Q: What does PBEsol give for the IrRu3 (100) surface in Imm2, #44 (6.8 Å thick film)?
A: The surface formation energy is 3.82 J/m^2.